DFT results

Compound & Space group & Functional & Energy difference ΔE with respect to the I-42d phase [meV per atom] \\
\hline
alpha-quartz SiO2 & P3221 & PBE & 10.33 \\
In2SbAs & P-4m2 & PBE & 13.22 \\